Computed values

When Cu2B2O5 (C2/m, No. 12) is calculated with r2SCAN+U, the calculated minimum direct band gap is 2.17 eV.